First-principles data

We ran r²SCAN ΔSCF on r²SCAN+rVV10 geometries on a surface Zn atom (bonded to 4 O; 1.3 Å below the adsorbate-free surface's top heavy atom) beside intact adsorbed iPrOH on hydroxylated wurtzite ZnO(0001), with 5.6 bridging OH per nm² (coverage 0.92 per nm²) (remark: the slab has an unscreened polarization field; the slab's own field lowers the top's lines by roughly 0.2 eV against the substrate's; its calibration, in a metal, may not carry over; at best metastable, as a reacted form is lower; a bond of the surface opens) and found that its Zn 2p3/2 BE (vs. E_vac of the adsorbate-free surface, one-point calibration to experiment) is 1024.73 eV.